DFT (PBEsol) gives CaLa2Se3 in P-3m1 a DOS near EF (about ±0.2 eV) of 0.428 states/eV per atom. r2SCAN meta-GGA predicts that Mg3TiRh4 in P4/mmm (ε = +3.6% along [001], all other strain components zero) (remark: doubtful) has an elastic strain energy of 10.81 meV atom⁻¹. DFT (PBEsol) predicts that Nb4W2RuCu in R-3m has a C33 of 364.5 GPa, a C44 of 77.99 GPa, a Poisson's ratio νH in the Hill approximation of 0.339, a polycrystalline longitudinal elastic wave velocity vl of 5.377 km/s, a transverse sound velocity vt of the polycrystalline aggregate of 2.653 km/s and a Debye temperature from elastic constants of 352.8 K. r2SCAN meta-GGA gives Lu2Si2Se7 in C2/m a mean atomic volume of 27.6 Å^3/atom.